Crystal & Symmetry & Case & Theory & Remark & Result \\
\hline
Nb5Si3B & P63/mcm & r2SCAN structure & r2SCAN meta-GGA & - & product ρλ of resistivity and mean free path (constant mean free path, along a) 17.5 ×10⁻¹⁶ Ω m²; product ρλ of resistivity and mean free path (constant mean free path, along c) 14.3 ×10⁻¹⁶ Ω m²; product ρλ of resistivity and mean free path (constant mean free path, from the conductivity's mean over directions) 16.3 ×10⁻¹⁶ Ω m² \\
TlS & R-3m & r2SCAN structure & DFT (PBEsol) & without dispersion, so weakly bound layers or chains may lie too far apart; it has a gap, or nearly one, in some functional, so may be no metal & product ρλ of resistivity and mean free path (constant mean free path, along a) 217 ×10⁻¹⁶ Ω m²; product ρλ of resistivity and mean free path (constant mean free path, along c) 72.2 ×10⁻¹⁶ Ω m²; product ρλ of resistivity and mean free path (constant mean free path, from the conductivity's mean over directions) 130 ×10⁻¹⁶ Ω m² \\
Li2Si & R-3m & r2SCAN structure & HSE06 hybrid DFT & - & product ρλ of resistivity and mean free path (constant mean free path, along a) 17.6 ×10⁻¹⁶ Ω m²; product ρλ of resistivity and mean free path (constant mean free path, along c) 64.9 ×10⁻¹⁶ Ω m²; product ρλ of resistivity and mean free path (constant mean free path, from the conductivity's mean over directions) 23.2 ×10⁻¹⁶ Ω m² \\
BaAg & Pnma & r2SCAN-relaxed structure, b < c < a & r2SCAN meta-GGA & - & product ρλ of resistivity and mean free path (constant mean free path, along a) 31.4 ×10⁻¹⁶ Ω m²; product ρλ of resistivity and mean free path (constant mean free path, along b) 24.6 ×10⁻¹⁶ Ω m²; product ρλ of resistivity and mean free path (constant mean free path, along c) 31.4 ×10⁻¹⁶ Ω m²; product ρλ of resistivity and mean free path (constant mean free path, from the conductivity's mean over directions) 28.8 ×10⁻¹⁶ Ω m² \\
Ru$_2$B$_3$ & P6$_3$/mmc & - & DFT (PBEsol) & not checked against measurements & product ρλ of resistivity and mean free path (constant mean free path, along a) 13.2 ×10⁻¹⁶ Ω m²; product ρλ of resistivity and mean free path (constant mean free path, along c) 19.2 ×10⁻¹⁶ Ω m²; product ρλ of resistivity and mean free path (constant mean free path, averaged over directions) 14.7 ×10⁻¹⁶ Ω m² \\
Sr$_{10}$Al$_4$Si$_6$O & Immm & r2SCAN-relaxed structure, a < b < c & DFT (PBEsol) & - & product ρλ of resistivity and mean free path (constant mean free path, along a) 38.7 ×10⁻¹⁶ Ω m²; product ρλ of resistivity and mean free path (constant mean free path, along b) 395 ×10⁻¹⁶ Ω m²; product ρλ of resistivity and mean free path (constant mean free path, along c) 463 ×10⁻¹⁶ Ω m²; product ρλ of resistivity and mean free path (constant mean free path, from the conductivity's mean over directions) 98.2 ×10⁻¹⁶ Ω m² \\
SrCd & Pm-3m & r2SCAN structure & HSE06 hybrid DFT & - & product ρλ of resistivity and mean free path (constant mean free path) 13.7 ×10⁻¹⁶ Ω m² \\
Na2Au & I4/mcm & r2SCAN structure & r2SCAN meta-GGA & - & product ρλ of resistivity and mean free path (constant mean free path, along a) 24.7 ×10⁻¹⁶ Ω m²; product ρλ of resistivity and mean free path (constant mean free path, along c) 9.05 ×10⁻¹⁶ Ω m²; product ρλ of resistivity and mean free path (constant mean free path, from the conductivity's mean over directions) 15.7 ×10⁻¹⁶ Ω m² \\
Zr$_5$Sn$_3$P & P6$_3$/mcm & r2SCAN-relaxed structure & LAK & - & product ρλ of resistivity and mean free path (constant mean free path, along a) 31.6 ×10⁻¹⁶ Ω m²; product ρλ of resistivity and mean free path (constant mean free path, along c) 17.7 ×10⁻¹⁶ Ω m²; product ρλ of resistivity and mean free path (constant mean free path, from the conductivity's mean over directions) 25.0 ×10⁻¹⁶ Ω m² \\
Sc$_3$PbB & Pm-3m & r2SCAN-relaxed structure & LAK & - & product ρλ of resistivity and mean free path (constant mean free path) 72.3 ×10⁻¹⁶ Ω m² \\
Ca$_3$Au & Pnma & r2SCAN cell and atomic positions, with b > a > c & r2SCAN meta-GGA & - & product ρλ of resistivity and mean free path (constant mean free path, along a) 25.8 ×10⁻¹⁶ Ω m²; product ρλ of resistivity and mean free path (constant mean free path, along b) 18.8 ×10⁻¹⁶ Ω m²; product ρλ of resistivity and mean free path (constant mean free path, along c) 21.8 ×10⁻¹⁶ Ω m²; product ρλ of resistivity and mean free path (constant mean free path, from the conductivity's mean over directions) 21.7 ×10⁻¹⁶ Ω m² \\
NiAs-type niobium monosulfide & P6$_3$/mmc & r2SCAN-relaxed structure & r2SCAN + SOC & the lattice has imaginary phonons at 295 K in one or more functionals & product ρλ of resistivity and mean free path (constant mean free path, along a) 7.66 ×10⁻¹⁶ Ω m²; product ρλ of resistivity and mean free path (constant mean free path, along c) 8.68 ×10⁻¹⁶ Ω m²; product ρλ of resistivity and mean free path (constant mean free path, from the conductivity's mean over directions) 7.98 ×10⁻¹⁶ Ω m² \\
Zr5Sn3 & P63/mcm & r2SCAN structure & r2SCAN meta-GGA & - & product ρλ of resistivity and mean free path (constant mean free path, along a) 37.1 ×10⁻¹⁶ Ω m²; product ρλ of resistivity and mean free path (constant mean free path, along c) 20.4 ×10⁻¹⁶ Ω m²; product ρλ of resistivity and mean free path (constant mean free path, from the conductivity's mean over directions) 29.1 ×10⁻¹⁶ Ω m² \\
Cu$_3$Sn & P6$_3$/mmc & r2SCAN-relaxed structure & HSE06 hybrid DFT & - & product ρλ of resistivity and mean free path (constant mean free path, along a) 10.1 ×10⁻¹⁶ Ω m²; product ρλ of resistivity and mean free path (constant mean free path, along c) 9.84 ×10⁻¹⁶ Ω m²; product ρλ of resistivity and mean free path (constant mean free path, from the conductivity's mean over directions) 10.0 ×10⁻¹⁶ Ω m² \\
Ca$_6$Ag$_{16}$N & Im-3m & r2SCAN-relaxed structure & LAK & - & product ρλ of resistivity and mean free path (constant mean free path) 24.9 ×10⁻¹⁶ Ω m² \\
MoAs2 & C2/m & r2SCAN structure, axes b < c < a & DFT (PBEsol) & - & product ρλ of resistivity and mean free path (constant mean free path, from the conductivity's mean over directions) 24.7 ×10⁻¹⁶ Ω m² \\
hexagonal molybdenum phosphide & - & r2SCAN-relaxed structure & DFT (PBEsol) & - & product ρλ of resistivity and mean free path (constant mean free path, along a) 12.6 ×10⁻¹⁶ Ω m²; product ρλ of resistivity and mean free path (constant mean free path, along c) 8.99 ×10⁻¹⁶ Ω m²; product ρλ of resistivity and mean free path (constant mean free path, from the conductivity's mean over directions) 11.1 ×10⁻¹⁶ Ω m² \\
C16 Zr$_2$Ni & - & r2SCAN-relaxed structure & r2SCAN meta-GGA & - & product ρλ of resistivity and mean free path (constant mean free path, along a) 13.9 ×10⁻¹⁶ Ω m²; product ρλ of resistivity and mean free path (constant mean free path, along c) 17.1 ×10⁻¹⁶ Ω m²; product ρλ of resistivity and mean free path (constant mean free path, from the conductivity's mean over directions) 14.8 ×10⁻¹⁶ Ω m² \\
LiRuIn$_2$ & Fm-3m & r2SCAN-relaxed structure & DFT (PBEsol) & - & product ρλ of resistivity and mean free path (constant mean free path) 9.94 ×10⁻¹⁶ Ω m² \\
Y$_5$Ge$_4$ & Cmce & r2SCAN-relaxed structure, b < c < a & LAK & - & product ρλ of resistivity and mean free path (constant mean free path, along a) 321 ×10⁻¹⁶ Ω m²; product ρλ of resistivity and mean free path (constant mean free path, along b) 24.9 ×10⁻¹⁶ Ω m²; product ρλ of resistivity and mean free path (constant mean free path, along c) 23.9 ×10⁻¹⁶ Ω m²; product ρλ of resistivity and mean free path (constant mean free path, from the conductivity's mean over directions) 35.3 ×10⁻¹⁶ Ω m² \\
LaPtAl & Pnma & r2SCAN structure, axes b < a < c & r2SCAN + SOC & - & product ρλ of resistivity and mean free path (constant mean free path, along a) 26.3 ×10⁻¹⁶ Ω m²; product ρλ of resistivity and mean free path (constant mean free path, along b) 31.7 ×10⁻¹⁶ Ω m²; product ρλ of resistivity and mean free path (constant mean free path, along c) 52.5 ×10⁻¹⁶ Ω m²; product ρλ of resistivity and mean free path (constant mean free path, from the conductivity's mean over directions) 33.8 ×10⁻¹⁶ Ω m² \\
La$_3$Os & Pnma & r2SCAN cell and atomic positions, with b > a > c & DFT (PBEsol) & - & product ρλ of resistivity and mean free path (constant mean free path, along a) 33.8 ×10⁻¹⁶ Ω m²; product ρλ of resistivity and mean free path (constant mean free path, along b) 27.1 ×10⁻¹⁶ Ω m²; product ρλ of resistivity and mean free path (constant mean free path, along c) 30.9 ×10⁻¹⁶ Ω m²; product ρλ of resistivity and mean free path (constant mean free path, from the conductivity's mean over directions) 30.4 ×10⁻¹⁶ Ω m² \\
B2 LaMg & - & r2SCAN-relaxed structure & HSE06 hybrid DFT & - & product ρλ of resistivity and mean free path (constant mean free path) 16.4 ×10⁻¹⁶ Ω m² \\
Sc3MgRu2 & P4/mmm & r2SCAN structure & HSE06 hybrid DFT & - & product ρλ of resistivity and mean free path (constant mean free path, along a) 13.0 ×10⁻¹⁶ Ω m²; product ρλ of resistivity and mean free path (constant mean free path, along c) 11.5 ×10⁻¹⁶ Ω m²; product ρλ of resistivity and mean free path (constant mean free path, from the conductivity's mean over directions) 12.4 ×10⁻¹⁶ Ω m² \\